Calculated properties

formula, symmetry, system, method, remark, result
B1 thallium(I) chloride, -, "(110) biaxial strain, ε = +2%", PBEsol, -, strain energy 2.218 meV atom⁻¹; mean in-plane normal stress in the tension-positive convention 0.589 GPa
tetragonal IrRh₆Zn, #123, -, HSE06, without LO-TO splitting, highest-frequency Γ mode without LO–TO splitting 246 1/cm
monoclinic gold trichloride, #14, "(001) biaxial strain, ε = +1.5%", r2SCAN+D3(BJ), -, E_onset (α = 10 μm⁻¹) 1.899 eV; 589 nm reflectivity 27.58 %; 589 nm refractive index 2.817; optical constant k at λ = 589 nm 0.995; 193 nm refractive index 1.710; optical constant k at λ = 193 nm 0.476
cubic IrPb₂, #225, lattice parameters set to IrSn₂ values, PBEsol, -, electronic DOS in a window of about ±0.2 eV centered on the Fermi energy 0.361 states/eV per atom; average Fermi velocity 8.435 10⁵ m/s
tetragonal MgTl₂CdF₆, #123, -, PBEsol, -, arithmetic mean of the Voigt and Reuss shear moduli 25.50 GPa; aggregate Young's modulus Y (VRH) 68.35 GPa; single-crystal elastic constant C11 123.9 GPa; single-crystal elastic constant C12 47.47 GPa; single-crystal elastic constant C13 44.77 GPa
tetragonal LiIn₅S₄Se₄, #111, "+2% uniaxial deformation along [110], cell otherwise fixed", r2SCAN, -, strain energy 2.179 meV atom⁻¹; σ_uniaxial (tensile > 0) 1.400 GPa
rhombohedral ScIn₂Al₂Sb₅, #160, -, r2SCAN, -, harmonic mean of the directional hole effective masses 0.192 m₀
Ga3Al2P4Sb, Imm2, +4.5% biaxial strain in the (001) plane, HSE06, -, calculated minimum direct band gap 1.326 eV; strain energy 34.18 meV atom⁻¹; mean in-plane normal stress in the tension-positive convention 5.217 GPa